Simulation summary

Formula; Symmetry; Functional; Result
MoB₃; R3̄m; DFT-r2SCAN; "rms atomic displacement of molybdenum per Cartesian direction at 0 K 0.028 Å; rms atomic displacement of boron per Cartesian direction at 0 K 0.052 Å"
sodalite-type Li₄Be₃As₃O₁₂Cl; -; DFT-r2SCAN; "rms atomic displacement of lithium per Cartesian direction at 0 K 0.084 Å; rms atomic displacement of beryllium per Cartesian direction at 0 K 0.059 Å; rms atomic displacement of arsenic per Cartesian direction at 0 K 0.035 Å; rms atomic displacement of oxygen per Cartesian direction at 0 K 0.056 Å; rms atomic displacement of chlorine per Cartesian direction at 0 K 0.063 Å"
NH₇F₄; R3c; r²SCAN+rVV10; "rms atomic displacement of nitrogen per Cartesian direction at 0 K 0.079 Å; rms atomic displacement of hydrogen per Cartesian direction at 0 K 0.145 Å; rms atomic displacement of fluorine per Cartesian direction at 0 K 0.091 Å"
CdBeSe2; I-42d; DFT-r2SCAN; "rms atomic displacement of cadmium per Cartesian direction at 0 K 0.044 Å; rms atomic displacement of beryllium per Cartesian direction at 0 K 0.070 Å; rms atomic displacement of selenium per Cartesian direction at 0 K 0.042 Å"
A15 GaV₃; -; DFT-r2SCAN; "rms atomic displacement of vanadium per Cartesian direction at 0 K 0.042 Å; rms atomic displacement of gallium per Cartesian direction at 0 K 0.038 Å"
TlHoTe2; R-3m; r²SCAN+rVV10; "rms atomic displacement of thallium per Cartesian direction at 0 K 0.045 Å; rms atomic displacement of holmium per Cartesian direction at 0 K 0.037 Å; rms atomic displacement of tellurium per Cartesian direction at 0 K 0.040 Å"
sphalerite-type CdSe; -; r²SCAN+rVV10; "rms atomic displacement of cadmium per Cartesian direction at 0 K 0.048 Å; rms atomic displacement of selenium per Cartesian direction at 0 K 0.046 Å"
V₃Ca₅O₁₂F; P1̄; DFT-r2SCAN; "rms atomic displacement of calcium per Cartesian direction at 0 K 0.050 Å; rms atomic displacement of vanadium per Cartesian direction at 0 K 0.039 Å; rms atomic displacement of oxygen per Cartesian direction at 0 K 0.064 Å; rms atomic displacement of fluorine per Cartesian direction at 0 K 0.070 Å"
BeSiP2; I-42d; DFT-r2SCAN; "rms atomic displacement of beryllium per Cartesian direction at 0 K 0.065 Å; rms atomic displacement of silicon per Cartesian direction at 0 K 0.046 Å; rms atomic displacement of phosphorus per Cartesian direction at 0 K 0.046 Å"
SnAlCuS₄; Imma; DFT-r2SCAN; "rms atomic displacement of copper per Cartesian direction at 0 K 0.050 Å; rms atomic displacement of aluminum per Cartesian direction at 0 K 0.053 Å; rms atomic displacement of tin per Cartesian direction at 0 K 0.036 Å; rms atomic displacement of sulfur per Cartesian direction at 0 K 0.048 Å"
MgMn2(PO4)2; P-1; r²SCAN+U; "rms atomic displacement of magnesium per Cartesian direction at 0 K 0.057 Å; rms atomic displacement of manganese per Cartesian direction at 0 K 0.045 Å; rms atomic displacement of phosphorus per Cartesian direction at 0 K 0.041 Å; rms atomic displacement of oxygen per Cartesian direction at 0 K 0.057 Å"
SnPtSe; P2₁3; DFT-r2SCAN; "rms atomic displacement of platinum per Cartesian direction at 0 K 0.029 Å; rms atomic displacement of tin per Cartesian direction at 0 K 0.034 Å; rms atomic displacement of selenium per Cartesian direction at 0 K 0.037 Å"
MgSO4; Cmcm; DFT-r2SCAN; "rms atomic displacement of magnesium per Cartesian direction at 0 K 0.053 Å; rms atomic displacement of sulfur per Cartesian direction at 0 K 0.039 Å; rms atomic displacement of oxygen per Cartesian direction at 0 K 0.057 Å"
VCaTeO₆; P3̄1c; DFT-r2SCAN; "rms atomic displacement of calcium per Cartesian direction at 0 K 0.050 Å; rms atomic displacement of vanadium per Cartesian direction at 0 K 0.041 Å; rms atomic displacement of tellurium per Cartesian direction at 0 K 0.032 Å; rms atomic displacement of oxygen per Cartesian direction at 0 K 0.056 Å"
Sn₂Ag₃Ge₃P₆; I4̄3m; DFT-r2SCAN; "rms atomic displacement of silver per Cartesian direction at 0 K 0.047 Å; rms atomic displacement of tin per Cartesian direction at 0 K 0.039 Å; rms atomic displacement of germanium per Cartesian direction at 0 K 0.040 Å; rms atomic displacement of phosphorus per Cartesian direction at 0 K 0.048 Å"
YCr(BO3)2; R-3; r²SCAN+U; "rms atomic displacement of yttrium per Cartesian direction at 0 K 0.037 Å; rms atomic displacement of chromium per Cartesian direction at 0 K 0.036 Å; rms atomic displacement of boron per Cartesian direction at 0 K 0.051 Å; rms atomic displacement of oxygen per Cartesian direction at 0 K 0.054 Å"
Au₅MnY₃; R3̄; DFT-r2SCAN; "rms atomic displacement of yttrium per Cartesian direction at 0 K 0.042 Å; rms atomic displacement of manganese per Cartesian direction at 0 K 0.049 Å; rms atomic displacement of gold per Cartesian direction at 0 K 0.038 Å"
MoHfCa₂O₆; P2₁/c; r²SCAN+U; "rms atomic displacement of calcium per Cartesian direction at 0 K 0.049 Å; rms atomic displacement of hafnium per Cartesian direction at 0 K 0.027 Å; rms atomic displacement of molybdenum per Cartesian direction at 0 K 0.030 Å; rms atomic displacement of oxygen per Cartesian direction at 0 K 0.057 Å"
ReCoCa₂O₆; P2₁/c; r²SCAN+U; "rms atomic displacement of calcium per Cartesian direction at 0 K 0.049 Å; rms atomic displacement of cobalt per Cartesian direction at 0 K 0.040 Å; rms atomic displacement of rhenium per Cartesian direction at 0 K 0.027 Å; rms atomic displacement of oxygen per Cartesian direction at 0 K 0.057 Å"
SnBe₂SiAs₄; I4̄; DFT-r2SCAN; "rms atomic displacement of beryllium per Cartesian direction at 0 K 0.068 Å; rms atomic displacement of tin per Cartesian direction at 0 K 0.036 Å; rms atomic displacement of silicon per Cartesian direction at 0 K 0.047 Å; rms atomic displacement of arsenic per Cartesian direction at 0 K 0.040 Å"
NaCuPO4; P212121; DFT-r2SCAN; "rms atomic displacement of sodium per Cartesian direction at 0 K 0.069 Å; rms atomic displacement of copper per Cartesian direction at 0 K 0.043 Å; rms atomic displacement of phosphorus per Cartesian direction at 0 K 0.041 Å; rms atomic displacement of oxygen per Cartesian direction at 0 K 0.059 Å"
MoZnCa₂O₆; R3; DFT-r2SCAN; "rms atomic displacement of calcium per Cartesian direction at 0 K 0.051 Å; rms atomic displacement of zinc per Cartesian direction at 0 K 0.042 Å; rms atomic displacement of molybdenum per Cartesian direction at 0 K 0.033 Å; rms atomic displacement of oxygen per Cartesian direction at 0 K 0.059 Å"
CaTi4O8; P-1; r²SCAN+U; "rms atomic displacement of calcium per Cartesian direction at 0 K 0.051 Å; rms atomic displacement of titanium per Cartesian direction at 0 K 0.041 Å; rms atomic displacement of oxygen per Cartesian direction at 0 K 0.054 Å"
LaO₂; P1̄; DFT-r2SCAN; "rms atomic displacement of lanthanum per Cartesian direction at 0 K 0.034 Å; rms atomic displacement of oxygen per Cartesian direction at 0 K 0.066 Å"